r²SCAN predicts that AgAlO2 (space group P63/mmc) (+3.38% shear strain between [11-20] and [0001]) has an E_strain of 0.740 meV atom⁻¹ and a σ_shear of 0.618 GPa.

SevenNet-0 (machine-learned potential) predicts that tetragonal MgYScCo2 (space group I-4m2, tetragonal) has an elastic constant C44 of 19.61 GPa, a Hill-averaged Poisson ratio of 0.378, a speed of sound (longitudinal, polycrystalline) of 5.075 km/s, a speed of sound (shear waves, polycrystal) of 2.248 km/s and a Debye temperature from elastic constants of 284.6 K.

GW (G0W0@r2SCAN) gives orthorhombic Ga2Al3P4As (space group Imm2, orthorhombic) a computed band-gap energy of 2.23 eV.

rVV10 predicts that h-BN (space group P63/mmc) (+1.5% uniaxial strain along [1-100]) has an E_strain of 5.153 meV atom⁻¹ and a σ (uniaxial, tension positive) of 12.00 GPa.